First-principles data

| formula | symmetry | functional | result |
|---|---|---|---|
| AgIn | C2/m | r2SCAN | L* (CIELAB colour) 90; CIELAB a* (+ red, − green) 2; color parameter b* -1; metric chroma C*$_{ab}$ 2 |
| Li$_3$Ba$_2$GaBi$_4$ | P$\bar{4}$m2 | HSE06 | theoretical E$_{gap}$ 0.00 eV |